Calculated properties

Task: estimate the HSE06 on r2SCAN geometries result for a Ga atom (bonded to 4 O; to 5 O without the defect; 2.23 Å from the defect) at an O vacancy (charge +2; the missing O was bonded to 1 Ga and 3 Zn; nearest metals Ga at 2.2 Å, Zn at 2.7 Å, Zn at 2.8 Å, Zn at 2.8 Å and Zn at 3.1 Å) in amorphous ternary oxide containing gallium and zinc in a mole ratio of 1 to 1 (remark: such values missed their lab check; a learned potential made the glass; includes a lasting rearrangement of the glass).
Answer: ⁷¹Ga quadrupole coupling C_Q (eQV_zz/h) 20.2 MHz

Task: estimate the HISS result for the point defect V_N in cubic boron nitride (total magnetic moment 1 μB for q = 0 and 0 μB for q = -1) (remark: a lower electronic state was found; such values missed their lab check).
Answer: vertical optical transition energy for electron ionization at q = -1 3.32 eV and Eem for hole capture at q = -1 (vertical, if radiative) 3.33 eV

Task: estimate the r2SCAN-D4//ωB97X-D3(BJ) result for the gas-phase abstraction SiH(N(CH3)2)3 + CH3 → Si(N(CH3)2)3 + CH4 (remark: the same calculation in ωB97M-V missed its lab check on activation energies).
Answer: activation enthalpy at 298 K relative to the separated reactants on the doublet surface 22.2 kJ mol⁻¹

Task: estimate the DD-r2SCAN result for the point defect Mn_Si in sinoite (disilicon dinitride oxide) (total magnetic moment 2 μB for q = +1 and 3 μB for q = 0).
Answer: charge-state transition level (0/+1) referenced to the VBM 1.32 eV and charge-state transition level (0/+1) under the CBM 6.72 eV

Task: estimate the r²SCAN result for Pd at the Σ7 (111) twist grain boundary in fcc Cu (one solute atom per 1.16 nm²) (remark: not checked against measurements).
Answer: solute segregation energy at the fracture surface, lowest-energy site of both surfaces, relative to a substitutional site in bulk Cu (negative means attraction to the surface) -0.20 eV

Q: What does r²SCAN give for an Fe atom inserted into amorphous Al2O3 (q = +1, EF = Eg/2 above the VBM, average of the lowest-energy sites of all cells) (remark: not checked against measurements; a learned potential made the glass)?
A: The solution energy referenced to bulk Fe is 1.92 eV and the solution energy relative to an isolated Fe atom is -2.71 eV.

Q: What does PBEsol on r2SCAN+rVV10 geometries give for an antipolar Pbca HfO2 (001) slab in vacuum (6 cation layers) (indexing cell 10.0 × 5.2 × 5.0 Å, biaxial strain: +1.5%, adsorbates: none) (remark: not checked against measurements; it may have no barrier to the lower form; only metastable)?
A: The specific surface energy (mean of both faces, relative to the equally strained crystal) is 1.82 J/m^2, the E − E_bulk(monoclinic P21/c, unstrained) is 572.1 meV per cation and the absolute difference in E_vac between the top and bottom surfaces is 0.00 eV.

Q: What does HSE06 ΔSCF on r2SCAN geometries give for a Ga atom (neighbours O at 1.82, 1.83, 1.90 and 1.92 Å; nearest metal Zn at 2.81 Å) in amorphous Ga-Zn oxide (Ga:Zn = 1:5) (defect-free, quenched sample 5) (remark: not checked against measurements; a learned potential made the glass)?
A: The Ga 2p XPS binding energy shift vs. the mean over Ga atoms in the defect-free film is 0.17 eV.

Q: What does RPBE ΔSCF on r2SCAN+rVV10 geometries give for a surface Ti atom (bonded to 8 Si, and to F of the adsorbate; level with the adsorbate-free surface's top heavy atom) beside intact adsorbed CH3F on clean C54 TiSi2(001) surface (surface coverage 0.64 nm⁻²) (remark: its lab check passed, but had no case like this; the thin slab distorts; the surface is metastable, as it has a lower form; its calibration, in a metal, may not carry over)?
A: The BE(Ti 2p3/2) relative to the Fermi edge with single-line experimental calibration is 453.97 eV.

Q: What does RPBE ΔSCF on r2SCAN+rVV10 geometries give for a surface Mo atom (bonded to 10 Mo, and to Mo of the adsorbate; 0.1 Å above the adsorbate-free surface's top heavy atom) beside intact adsorbed Mo(C6H6)2 on bare Mo(110) slab (surface coverage 0.89 nm⁻²) (remark: its lab check passed, but had no case like this; partly dissociated, with a bond stretched by over 18%)?
A: The BE(Mo 3d5/2) relative to the Fermi edge with single-line experimental calibration is 227.71 eV and the XPS chemical shift of Mo 3d5/2 from the substrate component is -0.19 eV.

Task: estimate the DD-PBE0 on HSE06 geometries result for the point defect Os_Si in beta-silicon nitride (charge +1, spin 1/2, about Cs symmetry, nucleus: Si with 4 N at 1.73 Å, 5.36 Å from the atom with the most spin, mean of 2 alike).
Answer: ∫(ρ↑ − ρ↓) dV over the atom's Voronoi cell 0.001 electrons

Q: What does HSE06 on r2SCAN geometries give for an O atom (bonded to 3 In and 1 Zn; 3.78 Å from the defect) at interstitial H (charge -1; as H on metal; nearest metals In at 1.8 Å, In at 1.8 Å, In at 3.2 Å, In at 3.5 Å and In at 3.6 Å) in amorphous In-Zn oxide (In:Zn = 2:1) (remark: such values missed their lab check; a learned potential made the glass; usually not the lowest form at this charge; includes a lasting rearrangement of the glass; the sign means little, as η is near 1)?
A: The oxygen-17 quadrupolar coupling C_Q is 2.24 MHz.

Task: estimate the r2SCAN+rVV10 result for the reaction Si-H + HBr → Si-Br + H2 of one molecule with one Si-H bond in hydrogenated a-SiC containing 42 atom % H (Si40C44H60 supercell) (cleavage of one typical 1.48 Å bond between the attacked Si (bonded to 1 H, 3 C) and H (bonded to 1 Si)) (remark: not checked against measurements; the glass is a bond-switching model).
Answer: energy of the pre-reaction complex relative to the gas-phase molecule and the bare glass 0.54 eV

Task: estimate the r2SCAN+rVV10 result for the ligand transfer F* + GaCl3 → Cl* + GaFCl2, which hands Cl to a top La atom (originally bonded to 9 F) on (0001) surface of LaF3 (1.33 nm² supercell).
Answer: ZPE(TS) − ZPE(adsorbed state) 0.00 eV, change in zero-point energy from the separated reactants to the transition state 0.03 eV, zero-point correction to the adsorption energy before reaction 0.03 eV and zero-point energy correction to the reaction energy, from separated reactants to separated products 0.00 eV

Task: estimate the LAK on r2SCAN geometries result for a Ga atom (bonded to 5 O; 2.84 Å from the defect) at an O vacancy holding one H (charge -1; as H on metal; the missing O was bonded to 1 In and 2 Zn; nearest metals Zn at 1.2 Å, In at 1.8 Å, Zn at 2.0 Å, Zn at 3.2 Å and Zn at 3.3 Å) in amorphous In-Ga-Zn-O (In:Ga:Zn = 2:1:3) (remark: such values missed their lab check; a learned potential made the glass; it may ionize in a larger cell; metals trap two of the electrons, and in HSE06 such forms are almost never as stable as charge +1).
Answer: ⁷¹Ga quadrupole coupling C_Q (eQV_zz/h) 12.8 MHz

Q: What does HSE06 give for the (Ga_As–As_Ga) defect complex in gallium arsenide (charge +1, spin 1/2, about Cs symmetry, nucleus: As with 4 Ga at 2.45 to 2.46 Å, 3.97 Å from the atom with the most spin, mean of 2 alike) (remark: probably depends on the cell's size; sensitive to the k-mesh; the isotropic part lacks core polarization; in a test radical the isotropic part was over 25% off the all-electron value)?
A: The ⁷⁵As principal hyperfine coupling constant of smallest magnitude is -2.82 MHz, the ⁷⁵As A-tensor principal value (second largest in magnitude) is -5.17 MHz and the arsenic-75 hyperfine tensor eigenvalue with the largest absolute value is 22.2 MHz.

Q: What does G0W0@r2SCAN + r2SCAN relaxation energies give for the point defect Br_F in α-aluminum fluoride (remark: an unsure finite-size correction; the carriers may be the host's own; a charge may not be stable; the host's gap may be too narrow; not converged with the cell's size; not checked against measurements)?
A: The charge-state transition level (+2/+3) referenced to the VBM is 1.07 eV.

Q: What does r2SCAN+rVV10 give for one H2 molecule in amorphous silicon nitride with excess silicon and 13 at.% incorporated H (SiN:H, simulated as Si52N56H16) (at one cell's bottleneck, in a ring of 6 Si and 4 N atoms, centred 1.81 Å from the nearest atom of the undisturbed glass, closest contact H to N 1.81 Å) (remark: not checked against measurements; the glass is a bond-switching model)?
A: The permeation energy barrier ΔE_perm (top of the easiest pathway through the glass, with the free gas as zero) is 1.41 eV, the migration barrier from the lowest-energy site to the highest saddle point on the most favorable path through the glass is 1.53 eV and the zero-point energy correction to the permeation barrier is 0.15 eV.

Q: What does HISS give for a C dangling bond (backed by three Si, a C adatom over a second-layer C) with P in place of the C near the interface of SiO2 on the polar faces of 4H-SiC (0.4 Å into the amorphous SiO2 from interface 1, the Si face, (0001), of 4H-SiC against SiO2) (remark: one site in one model; not checked against measurements)?
A: The passivation reaction energy (negative if exothermic) exchanging atoms with black P and graphite (Fermi level at mid-gap of 4H-SiC) is -2.40 eV.

Q: What does r2SCAN with HSE06 band edges give for the point defect Pt_i in HZO (Cmmm, No. 65) (best-case growth conditions for incorporation, μ_Pt = 0 eV with the elemental standard state as zero) (remark: a lower state may be missing; not checked against measurements)?
A: The defect formation energy at the valence band maximum (q = +3) is -2.93 eV, the defect formation energy at the valence band maximum (q = +2) is -1.05 eV, the defect formation energy at the valence band maximum (q = +1) is 2.00 eV, the defect formation energy at the valence band maximum (q = 0) is 4.50 eV, the defect formation energy at the valence band maximum (q = -1) is 9.11 eV and the defect formation energy at the valence band maximum (q = -2) is 12.57 eV.

Task: estimate the r²SCAN result for an O atom (bonded to 2 In and 3 Zn; 3.73 Å from the defect) at two interstitial H from a split H2 (charge 0; as one H on metal and a hydroxyl; the metals nearest to either H are Zn at 1.6 Å, Zn at 2.4 Å, Zn at 2.4 Å, Zn at 2.5 Å and In at 2.6 Å) in amorphous ternary oxide containing indium and zinc in a mole ratio of 1 to 2 (remark: not checked against measurements; a learned potential made the glass; with the core hole its sign may differ).
Answer: O 1s BE shift (initial state only) vs. mean O BE of the defect-free film -0.03 eV and initial-state ΔBE(O 1s) vs. the same atom without the defect 0.05 eV

Q: What does HSE06 give for the point defect Pd_Sc in C-type scandium oxide (at the 8a Wyckoff position with 6 O nearest neighbours, average distance 2.12 Å) (remark: a charge may not be stable; a further charge may be stable)?
A: The most positive thermodynamically stable charge state is 1 e.

Task: estimate the r²SCAN result for an extra Sn atom in organosilicate glass (SiCOH) with one methyl group to each Si (charge 0, mean over cells) (remark: the glass is a bond-switching model).
Answer: Q_Bader(Sn) at the saddle point of the migration path 0.45 e, M_tot (migration transition state) 0.0 Bohr magnetons, nearest-neighbour distance of Sn at the migration saddle point 1.84 Å and E_strain(TS) of the amorphous host, migration 2.01 eV

Q: What does transition-state theory on r2SCAN+rVV10 give for one NO molecule in organosilicate glass (SiCOH) with CH3/Si = 1 (Si22C22O33H66 model) (single-cell bottleneck, center-to-nearest-atom distance 1.61 Å in the pristine glass, closest approach 2.47 Å between O and H) (remark: not checked against measurements; the glass is a bond-switching model; the search can miss sites where the gas takes an electron or reacts; what the saddle joins is unconfirmed; a lower path may be missing; the top is approximate, as no saddle converged; uncertain by an order of magnitude or more; a real film may be far more permeable)?
A: The log10 P at 25 °C for that cell (dilute-gas permeability P in mol/(m·s·Pa)) is -17.4, the log10 P at 200 °C for that cell (dilute-gas permeability P in mol/(m·s·Pa)) is -16.4 and the log10 P at 400 °C for that cell (dilute-gas permeability P in mol/(m·s·Pa)) is -15.9.